DFT results

formula	system	functional	remark	E$_{TS}$ relative to the gas-phase reactant [eV]
CH$_3$OH(ads) → CH$_3$O(ads) + H(ads) on Ru(0001) at a CO precoverage of 9.8 nm⁻²	simulation cell of 1.02 nm² in the surface plane	rev-vdW-DF2	this method missed its lab check on clean surfaces' barriers; the barrier may be too high, as the path starts above the reactants' lowest state; any barrier to entering the layer is left out	0.02
Rh(acac)(CO)$_2$(ads) → Rh(CO)$_2$(ads) + acac(ads) on Rh(111) at a precoverage of 11.4 Al nm⁻²	1.57 nm² cell, acac: acetylacetonate	RPBE//rev-vdW-DF2	the layer has a lower arrangement that the search missed; the barrier may be far too high, as the path may not begin at the reactant's lowest pose; the surface itself rearranges; the layer rearranges into a higher form than its reference, and a lower one may exist; the search may have missed a lower arrangement of the layer	-1.81